Compound	System	Theory	Remark	Result
reaction Rh(acac)(cod)* → Rh(cyclo[CCH2CH2CHCHCH2CH2CH])(acac)* + H* on Rh(211) precovered with 11.2 B per nm²	1.78 nm² cell, acac: acetylacetonate, cod: 1,5-cyclooctadiene	optB88-vdW//rev-vdW-DF2	the same calculation in rev-vdW-DF2 missed its lab check on clean surfaces' barriers	energy of the transition state relative to the gas-phase reactant -2.36 eV
dissociation of adsorbed Si3H8 into adsorbed SiH3SiHSiH3 and H on the F-covered, Si-terminated Mo3Si(110) surface (14.8 F nm⁻²)	slab cell with a surface area of 1.35 nm²	RPBE//rev-vdW-DF2	the surface itself rearranges; counts from the reactant's rearranged layer; may include a further rebuilding of the surface	energy of the transition state relative to the gas-phase reactant 2.51 eV
the reaction Ru(cod)(CO)3* → Ru(CO)3* + cod* on Ru(0001) precovered with 7.5 NH per nm²	1.59 nm² cell, cod: 1,5-cyclooctadiene	rev-vdW-DF2	this method missed its lab check on clean surfaces' barriers; the layer has a lower arrangement that the search missed; only an estimate, as no saddle converged	energy of the transition state relative to the gas-phase reactant -0.92 eV; energy of the transition state less that on the clean surface, both relative to the gas 0.99 eV
reaction Ni(Me-amd)2* → Ni(CH3NC(CH3)NCH2)(Me-amd)* + H* on Al/Ni-terminated NiAl(110) precovered with 2.4 Me-amd per nm²	1.64 nm² cell, Me-amd: N,N'-dimethylacetamidinate	optB88-vdW//rev-vdW-DF2	the same calculation in rev-vdW-DF2 missed its lab check on clean surfaces' barriers; any barrier to entering the layer is left out	energy of the transition state relative to the gas-phase reactant -0.51 eV
reaction SiH3CH3* → CH3* + SiH3* on Si-terminated tetragonal WSi2(112) precovered with 18.5 W per nm²	slab cell with a surface area of 1.24 nm²	optB88-vdW//rev-vdW-DF2	the same calculation in rev-vdW-DF2 missed its lab check on clean surfaces' barriers; the layer is metastable; only an estimate, as no saddle converged; further bonds break past the saddle	energy of the transition state relative to the gas-phase reactant -2.67 eV
reaction Mo(PhMe)2* → Mo(PhMe)* + PhMe* on Mo(110) precovered with 9.1 H per nm²	slab cell with a surface area of 1.75 nm²	optB88-vdW//rev-vdW-DF2	the same calculation in rev-vdW-DF2 missed its lab check on clean surfaces' barriers; the path may rise further; any barrier to entering the layer is left out; only an estimate, as no saddle converged	energy of the transition state relative to the gas-phase reactant -0.71 eV
reaction Al(N(CH3)2)2(Cp)* → Al(N(CH3)2)(Cp)* + N(CH3)2* on Al/Cu-terminated θ-CuAl2(101)	-	optB88-vdW//rev-vdW-DF2	the same calculation in rev-vdW-DF2 missed its lab check	energy of the transition state relative to the gas-phase reactant -2.05 eV
elementary step SiH3N(CH3)2* ⟶ N(CH3)2* + SiH3* on NbSi2(10-12) (Si termination) precovered with 3.9 CH3O/nm²	slab cell with a surface area of 1.53 nm²	r2SCAN+rVV10//rev-vdW-DF2	the same calculation in rev-vdW-DF2 missed its lab check on clean surfaces' barriers; only an estimate, as no saddle converged; further bonds break past the saddle	energy of the transition state relative to the gas-phase reactant -1.12 eV; energy of the transition state less that on the clean surface, both relative to the gas 0.34 eV